[BEEF-vdW] tetragonal MgCdCo2Te4 (I-4m2): calculated band gap = 0.0 eV
[SevenNet-l3i5 (machine-learned potential)] tetragonal RuCo8 (I4/mmm): elastic constant C44 = 145.5 GPa, Poisson's ratio (Hill average) = 0.287, longitudinal speed of sound in a polycrystal = 5.266 km/s, transverse speed of sound in a polycrystal = 2.879 km/s, elastic Debye temperature = 426.1 K
[GGA-PBEsol] orthorhombic InAlPAs (Pmm2), uniaxially strained by -1.5% along [001] (remark: doubtful): mean electronic relative permittivity = 10.61, long-wavelength refractive index (mean over directions) = 3.257
[HSE06] orthorhombic Mg3HfTi2Ag6 (Cmmm): density of states within about 0.4 eV of the Fermi level = 0.446 states/eV per atom, spin polarisation near the Fermi level = 6.45 %, largest spin moment on one atom = 1.256 μB
[HSE06] rhombohedral Cd2Zn5Te7 (R3m): calculated smallest direct gap = 1.787 eV
[HSE06] AuCuBr6 (R-3), -1% biaxial strain in the (0001) plane: calculated band gap = 0.3 eV
[GGA-PBEsol] La2Cu2Se5 (P42/m) (remark: without LO-TO splitting): top optical phonon = 210 cm-1
[rVV10] tetragonal CaB2Se4 (I4/m) (remark: doubtful: it includes the strain energy of another functional's geometry): energy of formation = -0.5 eV/atom
[WC] orthorhombic WIr2Co (Amm2): density of states within about 0.2 eV of the Fermi level = 0.683 states/eV per atom, spin polarisation near the Fermi level = 5.50 %, largest spin moment on one atom = 0.644 μB
[rVV10] Kr (P63/mmc), at 0.5 GPa: mean electron mass = 0.41 m_e; vs lab value: Kr (solid, Fm-3m) at ambient pressure: electron mass = 0.5 m_e (from Wannier series of methyl iodide impurity, impurity absorption spectra)
[GGA-PBEsol] monoclinic In2AlP3 (Cm): density = 4.098 g/cm³, mean distance to the nearest neighbour = 2.451 Å, lattice constant a = 15.03 Å, lattice constant b = 4.051 Å, lattice constant c = 9.670 Å, β of the conventional cell = 105.7 °
[r²SCAN] hexagonal Sc2Co3Ir3B4 (P6/mmm), shear strain of +1.12% between the [1-100] and [0001] directions: density of states within about 0.4 eV of the Fermi level = 0.402 states/eV per atom, spin polarisation near the Fermi level = 19.72 %, largest spin moment on one atom = 0.729 μB, energy relative to the unstrained cell = 0.633 meV/atom, shear stress = 1.543 GPa
[r²SCAN] PbMg2Zn2SeTe4 (Cm): energy of formation = -0.8 eV/atom
[GW (G0W0@r²SCAN)] triclinic C10H10F2CdN6O2 (P-1): calculated band gap = 5.5 eV
[SevenNet-0 (machine-learned potential)] hexagonal AuRhS2 (P6_3/mmc): elastic constant C44 = 9.62 GPa, Poisson's ratio (Hill average) = 0.413, longitudinal speed of sound in a polycrystal = 3.910 km/s, transverse speed of sound in a polycrystal = 1.508 km/s, elastic Debye temperature = 186.7 K
[rev-vdW-DF2] rhombohedral PtNi2Te3Se3 (R3): energy of formation = -0.3 eV/atom